Computed values

Ir₂Ba (No. 212), copper at the iridium position (Cu_Ir), 1/16 substitution / DFT (r2SCAN) / unit-cell parameter a 6.741 angstrom / average nearest-neighbor distance at the 3-coordinate dopant site 2.466 angstrom / relative change in volume per atom -0.167 %
Pd₅TiZr₂ (No. 139) / r2SCAN+D3(BJ) / N(E) within ~0.4 eV of E_F 0.601 states/eV per atom
ScLu₂Mg₃N₃O₃ (No. 12) / SevenNet-l3i5 (machine-learned potential) / G_VRH 111.8 GPa / Hill Young's modulus E_H 273.3 GPa / highest Gamma-point phonon wavenumber of the calculated cell 618.0 1/cm / formation energy referenced to the P4/mmm phases of MgScNO and MgLuNO 3.871 meV atom⁻¹ / ν_H 0.223 / longitudinal sound speed in the polycrystalline material 6.854 km s⁻¹
MoAl₂Sr₃O₉ (No. 164), neutral strontium vacancy (V_Sr) (site 2 of 2), 45-atom cell, chemical potentials of the pure elements / DFT-LDA (remark: doubtful: it includes the strain energy of another functional's geometry) / energy of formation 9.4 eV